We ran SevenNet-0 (machine-learned potential) on BaSnSb2O8 in P-3m1, No. 164 and found that its lowest q = 0 optical phonon frequency ν_opt (minus sign if imaginary) is -102.1 cm⁻¹.
When ordered Rb0.5K0.5LiSe in P4mm, No. 99 (biaxial ε∥ = -1.5%, (110) plane) is calculated with LDA, the lowest q = 0 optical phonon frequency ν_opt (minus sign if imaginary) is 80.41 cm⁻¹, the average high-frequency dielectric constant is 4.284 and the n∞ (orientational average) is 2.070.
We ran r2SCAN on Co2SbAsSe2 in P2_1, No. 4 and found that its lowest q = 0 optical phonon frequency ν_opt (minus sign if imaginary) is 115.1 cm⁻¹.
We ran PET-OMat-S (machine-learned potential) on SrTiNiAs2 in I-4m2 and found that its lowest q = 0 optical phonon frequency ν_opt (minus sign if imaginary) is 92.83 cm⁻¹.
We ran PBEsol on MgRuAgSi in F-43m and found that its lowest q = 0 optical phonon frequency ν_opt (minus sign if imaginary) is 130.0 cm⁻¹ and its conduction-electron mean free path at 300 K is 5.857 nm.
When La3YO in Pm-3m (at 0.5 GPa) is calculated with HSE06, the lowest q = 0 optical phonon frequency ν_opt (minus sign if imaginary) is 94.95 cm⁻¹.
When PbZnSnTe3 in Imm2 is calculated with r2SCAN, the lowest q = 0 optical phonon frequency ν_opt (minus sign if imaginary) is -93.57 cm⁻¹.
We ran PET-OMat-S (machine-learned potential) on AgF in P6_3/mmc, No. 194 (biaxial ε∥ = +1.2%, (0001) plane) and found that its lowest q = 0 optical phonon frequency ν_opt (minus sign if imaginary) is 50.15 cm⁻¹.
We ran PBEsol on Pd4Ni in I4/mmm (-2% uniaxial strain along [110]) and found that its lowest q = 0 optical phonon frequency ν_opt (minus sign if imaginary) is 86.47 cm⁻¹.
When ZrCoAs in F-43m, No. 216 (biaxially strained by +2.4% in the (001) plane, cell otherwise fixed) is calculated with r2SCAN, the lowest q = 0 optical phonon frequency ν_opt (minus sign if imaginary) is 191.9 cm⁻¹.
We ran HSE06 on HfZrZnIn in I4/mmm, No. 139 and found that its lowest q = 0 optical phonon frequency ν_opt (minus sign if imaginary) is 71.63 cm⁻¹.
When AlSb (+0.75% shear deformation between [110] and [001]) is calculated with optB88-vdW, the lowest q = 0 optical phonon frequency ν_opt (minus sign if imaginary) is 305.7 cm⁻¹.